Simulation summary

r²SCAN+U gives the orthorhombic BaCrF₅(001) surface in #19 (terminated by 2 F over BaF) an outer atoms move out from slab middle (F) of 0.01 Å.

r2SCAN gives the (001) surface of YCoGa in Pnma (ending in Y over Ga) an outer atoms move out from slab middle (Y) of -0.19 Å.